First-principles data

Si vacancy with added 2 H near the interface of SiO2 on the polar faces of 4H-SiC, distance from interface 1 0.7 Å, within 4H-SiC, (0001) Si-face in contact with SiO2 by HISS (remark: one site in one model; the same calculation in HSE06 missed its lab check) -> E(-1/-2) − E_V in terms of the 4H-SiC valence band edge 2.32 eV